[r²SCAN+rVV10] free-standing (100) slab of tetragonal (P42/nmc) ZrO2 with 8 cation layers, reference cell for hkl: 3.6 × 3.6 × 5.2 Å, adsorbate loading per face: 1 NH3 per 37 Å² (remark: not checked against measurements; it may have no barrier to the lower form; only metastable): surface stress σ_s parallel to the 5.20 Å side of the cell (+ tensile, − compressive) = -1.92 N/m, surface stress perpendicular to the 5.20 Å cell edge (tensile positive) = 2.06 N/m, shear surface stress along the 5.20 Å cell edge (absolute value) = 0.68 N/m